First-principles data

## ZnMgO2 (space group Pmc21, no. 26), Ag on the Mg site, ordered phase of the alloy
DD-RSH-CAM results
remark: this charge state isn't settled
Ag–O nearest-neighbour bond length for charge +3: 2.09 Å
off-centre displacement of the Ag atom at charge +3: 0.02 Å

## normal spinel Al2MgO4, Ag on the Al site
DD-RSH-CAM results
remark: this charge state isn't settled
Ag–O nearest-neighbour bond length for charge -1: 2.12 Å
off-centre displacement of the Ag atom at charge -1: 0.00 Å
Ag–O nearest-neighbour bond length for charge -2: 2.29 Å
off-centre displacement of the Ag atom at charge -2: 0.03 Å